With PBEsol, we obtain for the (110) facet of Mg3RhCu2 (P4/mmm) (6.6 Å film) a work function φ of 4.1 eV.
Calculations on the (11-20) facet of Ti2Cr2C3N (R-3m) (4.4 Å film) with r²SCAN yield a work function φ of 4.2 eV.
Calculations on the (100) surface of Zr2WGe2 (P4/mbm) (6.8 Å film) with HSE06 yield a work function φ of 4.0 eV.
With HSE06, we obtain for the (110) surface of Ni2CuSb (Fm-3m) (8.3 Å film) a work function φ of 4.7 eV.
With r²SCAN, we obtain for the (001) facet of ZrNiGe (P4/nmm) (12.8 Å film) a work function φ of 3.0 eV.
Calculations on the (100) surface of CaNiO3 (I4/mcm) (10.1 Å film) with HSE06 (remark: doubtful) yield a work function φ of 5.8 eV.
Calculations on the (001) facet of TiNb4C4 (I4/m) (6.7 Å film) with PBEsol yield a work function φ of 3.7 eV.
With LDA, we obtain for the (001) facet of Ni8InSn2 (Immm) (16.4 Å film) a work function φ of 4.9 eV.
Calculations on the (001) facet of Y6Rh5Ga (Immm) (7.2 Å film) with HSE06 yield a work function φ of 3.5 eV.
With r²SCAN+D3(BJ), we obtain for a 2D sheet of Nb3VTe8 (R-3m) (3 layers) (remark: not the ground state; doubtful) a work function φ of 4.8 eV.
With r²SCAN+SOC, we obtain for the (001) facet of WIr2Al8 (Immm) (5.5 Å film) a work function φ of 4.5 eV.
Calculations on the (11-20) facet of PtBi2Se (R-3m) (5.9 Å film) with r²SCAN+SOC yield a work function φ of 4.6 eV.